First-principles data

the ScCl₂ + SiH₃Cl abstraction channel of the gas-phase ScCl₃ + SiH₃ reaction was studied in ωB97X-D3(BJ), where its Hirshfeld charge q(Sc) in the first product equals 0.66 e, its length of the newly formed Si–Cl bond in the second product equals 2.05 Å, its Mayer's bond order for the new silicon-chlorine bond in the second-listed product equals 1.13 and its Hirshfeld atomic charge of Si in the second reaction product equals 0.34 e.